| formula | symmetry | method | result |
|---|---|---|---|
| VAgAu2 | P4/mmm | r2SCAN meta-GGA | mean Bader charge (V) 1.14 e; mean Bader charge (Ag) 0.13 e; mean Bader charge (Au) -0.63 e |
| rhombohedral BaNi<sub>4</sub>O<sub>8</sub> | R-3m | r2SCAN+U | mean Bader charge (Ba) 1.70 e; mean Bader charge (Ni) 1.48 e; mean Bader charge (O) -0.95 e |